SrLa4Pb2GeBi (space group C2/m, no. 12), (120) face; DFT (r2SCAN); surface energy γ: 0.87 J/m2